Calculated properties

amorphous Si₂N₂O terminated with 1.7 NH₂, 3.4 OH and 3.4 NH groups per nm², etch step (*NH)2(*O)Si(OH) + HF(g) + HF(g) → (*NH)2(*O)SiF + HF(g) + H2O(g) (HF replacing OH, with a second HF as the proton's relay), at the Si that starts bonded to O at 1.62, O at 1.66, N at 1.70 and N at 1.73 Å, whose 1.62 Å bond breaks, 1.18 nm² cell by rev-vdW-DF2//r2SCAN+rVV10 (remark: r2SCAN+rVV10 missed its lab check on barriers; a higher saddle may lie on the way; its edge-sharing tetrahedra may be unusually reactive; one patch of a glass that a learned potential made; one site of one small amorphous model; the saddle covers only a later part of the step; the saddle covers only part of the step; the surface is metastable, as it has a lower form) => energy barrier for the back reaction from the adsorbed product complex 0.89 eV
Al substituting for Si near the SiO₂/Al₀.₂₅Ga₀.₇₅N interfaces on both polar faces, 1.9 Å into the amorphous SiO2 from interface 2, the N face, (000-1), of Al0.25Ga0.75N against SiO2, at a site bonded to 1 N + 3 O by HSE06 (remark: one site in one model; includes a wider rearrangement of the stack; involves a charge at which the stack's own anions bond to each other; this method missed its lab check) => E(+1/0) − E_V, with E_V of Al₀.₂₅Ga₀.₇₅N 1.09 eV, E_C − E_t (+1/0, Al₀.₂₅Ga₀.₇₅N) 2.63 eV, thermodynamic charge-state transition energy (+1/0) measured from the valence band top of amorphous SiO₂ 1.94 eV, conduction band minimum of amorphous SiO₂ minus the (+1/0) charge transition level 5.53 eV
cubic aluminium (Al) in No. 225, random substitution of aluminum by nickel, 12.0 per 100 lattice sites by r2SCAN on PBEsol geometries => DOS at E_F 0.38 states/(eV atom)
partially Br-substituted Ge(100)-(2×1):H (one H per dimer atom, 1.6 H nm⁻² exchanged for Br), reaction H(surface) + HBr(g) → Br(surface) + H2(g), 1.28 nm² cell by RPA@PBEsol//r2SCAN+rVV10 (remark: r2SCAN+rVV10 missed its lab check on metals) => cumulative average reaction energy up to this coverage, starting from zero -0.88 eV
the reaction CoH(PF3)4(g) + 2 SiH3CH3(g) → CoSi2(s) + 4 PF3(g) + 5/2 H2(g) + 2 CH4(g) by optB88-vdW//rev-vdW-DF2 (remark: this method missed its lab check, putting depositions too far uphill) => electronic energy of reaction 0.09 eV, Gibbs reaction energy at 200 °C, all gases at 1 bar each -3.66 eV, Gibbs reaction energy at 300 °C, all gases at 1 bar each -4.38 eV, Gibbs reaction energy at 400 °C, all gases at 1 bar each -5.10 eV
cleavage of adsorbed cyclo[CH(SiI₂)CHCHCHCH] into adsorbed cyclopentadienyl and adsorbed SiI₂ on the Si-terminated Mo₅Si₃(110) surface by rev-vdW-DF2 (remark: this method missed its lab check) => activation barrier relative to the adsorbed reactant 0.92 eV
CuAu-I ordered InGaAs2 in P-4m2, Be on Ga's site, In and Ga in alternate (001) planes (the real alloy is mostly random), charge -1 by r2SCAN (remark: such values missed their lab check, which had only other elements; one k-point can split like atoms by about 0.3 eV) => Ga 2p ΔBE (initial state, defective minus perfect crystal, 4-atom average at 4.1 Å from the defect center) -0.23 eV, In 3d ΔBE (initial state, defective minus perfect crystal, 8-atom average at 4.1 Å from the defect center) -0.24 eV
substitutional Si on the Rh site at the Σ3 (111)[11̄0] symmetric tilt grain boundary of CsCl-type RhAl, one solute atom per 0.61 nm² by r2SCAN (remark: not checked against measurements; the fracture surfaces are metastable) => Δ(2γ_int) per solute atom in the Rice-Wang model, solute at its most stable site on either fracture surface (negative = embrittling) -1.55 eV, areal change in separation energy caused by the solute, for the most favorable site on either fracture surface -0.40 J/m²
clean (111) surface of copper, Pt atom (in C8H13Pt; bonded to 7 C, and to 3 Cu of the surface) of the adsorbed product of the step Pt(MeCp)Me3 → Pt(MeCp)Me2* + Me*, coverage 1.14 per nm² by RPBE ΔSCF on r2SCAN+rVV10 geometries (remark: its lab check passed, but had no case like this; its calibration, in a metal, may not carry over; the product may have lower forms; less sure for a transition metal in a compound) => BE(Pt 4f7/2) relative to the Fermi edge with single-line experimental calibration 72.50 eV
amorphous multicomponent oxide with In, Ga and Zn cations in a mole ratio of 3:2:1, O atom (bonded to 2 In, 1 Ga and 1 Zn; 3.39 Å from the defect) at interstitial H (charge +1; as a hydroxyl; nearest metals Ga at 2.4 Å, In at 2.6 Å, Ga at 2.7 Å, Ga at 3.1 Å and Ga at 3.2 Å) by r2SCAN (remark: not checked against measurements; a learned potential made the glass; includes a lasting rearrangement of the glass; without the cell's charged background, about 0.2 eV higher per unit of positive charge; with the core hole its sign may differ) => O 1s binding energy shift in the initial-state approximation, relative to the O mean in the pristine film -0.21 eV, O 1s binding energy shift in the initial-state approximation, relative to the same atom without the defect 0.09 eV
SiH₃CH₃* → CH₃* + SiH₃* on the (100) face of CoSi, Co/Si-terminated, with 3.4 CO nm⁻² preadsorbed, 1.17 nm² cell by RPBE//rev-vdW-DF2 (remark: not checked against measurements) => reaction energy for separately adsorbed reactants and products 0.05 eV
reaction MoH2Cp2(g) + 13 O2(g) → Mo(s) + 10 CO2(g) + 6 H2O(g) by CCSD(T) with measured sublimation enthalpies => enthalpy of reaction at 298 K -58.40 eV